Simulation summary

According to HSE06, Hf$_2$CoNiGe$_4$ in Pm, no. 6 has a density of electronic states g(E) within roughly 0.4 eV on either side of the Fermi level of 0.312 states/eV per atom.
At the HSE06 level, Mg$_{\mathrm{In}}$ (q = 0) in MgIr$_2$In in Fm-3m, no. 225 (32 atoms per supercell) shows a density of electronic states g(E) within roughly 0.4 eV on either side of the Fermi level of 0.258 states/eV per atom.
At the PBEsol level, V$_{\mathrm{Rh}}$ (q = 0) in Sc$_2$Rh$_6$B in Fm-3m, no. 225 (36 atoms per supercell) shows a density of electronic states g(E) within roughly 0.4 eV on either side of the Fermi level of 0.759 states/eV per atom.
At the MS-B86bl level, Sb$_{\mathrm{W}}$ in D019 WIr$_3$ (Sb doping level: 16.7%) shows a density of electronic states g(E) within roughly 0.4 eV on either side of the Fermi level of 0.516 states/eV per atom.
At the MS1 level, Au3Cu2Zn3 in P-62m shows a density of electronic states g(E) within roughly 0.4 eV on either side of the Fermi level of 0.294 states/eV per atom.
At the PBEsol level, Y$_4$SbBi$_3$ in P2/c, no. 13 (remark: doubtful) shows a density of electronic states g(E) within roughly 0.4 eV on either side of the Fermi level of 0.160 states/eV per atom.
At the r2SCAN level, InGa$_3$N$_2$As$_2$ in Cmm2, no. 35 shows a density of electronic states g(E) within roughly 0.4 eV on either side of the Fermi level of 0.106 states/eV per atom.
At the AM05 level, Mo$_{\mathrm{V}}$ in NbVP in P31m, no. 157 (1 out of 9) shows a density of electronic states g(E) within roughly 0.4 eV on either side of the Fermi level of 0.571 states/eV per atom.
According to r2SCAN+SOC, Nb$_3$W$_3$Mo in Cm, no. 8 has a density of electronic states g(E) within roughly 0.4 eV on either side of the Fermi level of 0.594 states/eV per atom.
At the HSE06 level, Sr$_2$Zn$_5$Sn$_3$ in Cmm2, no. 35 shows a density of electronic states g(E) within roughly 0.4 eV on either side of the Fermi level of 0.226 states/eV per atom.
According to LDA, Sn$_{\mathrm{Ge}}$ (q = 0) in Sn$_7$Ge$_2$Si$_7$ in P2, no. 3 (32 atoms per supercell) has a density of electronic states g(E) within roughly 0.4 eV on either side of the Fermi level of 0.045 states/eV per atom.
According to SG4, ZrTi$_4$Pt$_3$Si$_8$ in Pm, no. 6 has a density of electronic states g(E) within roughly 0.4 eV on either side of the Fermi level of 0.541 states/eV per atom.
At the HSE06 level, V$_{\mathrm{Rh}}$ (q = 0) in Nb$_6$MnRh in Pm-3, no. 200 (32 atoms per supercell) shows a density of electronic states g(E) within roughly 0.4 eV on either side of the Fermi level of 0.704 states/eV per atom.
At the LDA level, NbMo2SSe5 in Cm shows a density of electronic states g(E) within roughly 0.4 eV on either side of the Fermi level of 0.385 states/eV per atom.
According to r2SCAN, V$_{\mathrm{Sn}}$ (q = 0) (6-fold site) in La$_2$Ag$_2$Sn$_3$ in P2$_1$/m, no. 11 (28 atoms per supercell) has a density of electronic states g(E) within roughly 0.4 eV on either side of the Fermi level of 0.357 states/eV per atom.
At the r2SCAN level, Sr$_2$La$_2$MgIn$_3$ in R3m, no. 160 shows a density of electronic states g(E) within roughly 0.4 eV on either side of the Fermi level of 0.661 states/eV per atom and an excess enthalpy over a mechanical mixture of R-3m La$_4$MgIn$_3$ and R-3m Sr$_4$MgIn$_3$ of 16.11 meV/atom.